Calculated properties

[r²SCAN+rVV10] α-cristobalite SiO2(101) with 4.9 NH2 per nm², band of the Si-N stretch of NH2 bonded to Si (mixed with the motion of the slab's own bonds; one mode per cell) at the reacting site after the step N-H* + Hf(NEtMe)4 → N-Hf(NEtMe)3* + HNEtMe, 1.6 nm² cell (remark: such values missed their lab check in r2SCAN+rVV10; one of several forms of this termination; the product may have lower forms): harmonic wavenumber = 928 cm-1, harmonic wavenumber with D in place of H = 878 cm-1
[rev-vdW-DF2] β-Si3N4(0001) covered with NH2 (6.0 nm⁻²) and NH (6.0 nm⁻²), band of the N-H stretch of hydrogen-bonded NH2 bonded to two Si (the lower in wavenumber of 2 such; one mode per cell) at the reacting site before the step N-MoF5* + N2H4 → N-MoF4(NHNH2)* + HF (earlier: MoF6 binds at N-H and loses F as HF; one surface proton had also moved), 1.5 nm² cell (remark: such values missed their lab check in r2SCAN+rVV10): harmonic wavenumber = 2792 cm-1
[RPBE at r²SCAN's lattice] m-HfO2, silicon–tin complex (Si_Hf–Sn_Hf), charge -2, C1 symmetry, local vibrational mode: the highest of 3, mainly a stretch of O-Si (remark: its lab check passed, but had no case like this; the structure may be metastable in r2SCAN): harmonic wavenumber = 920 cm-1
[r²SCAN+rVV10] otherwise H-terminated Si(110), gain peak (mostly the Si-H stretch of SiH bonded to three Si) in the infrared difference spectrum (after less before, reacting groups only, field normal to the surface, 20 cm-1 line width) of the step PH3(g) → PH2* + H* (at two bonded surface atoms (bare Si and bare Si)), 1.3 nm² cell (remark: the product may have lower forms): harmonic wavenumber = 2164 cm-1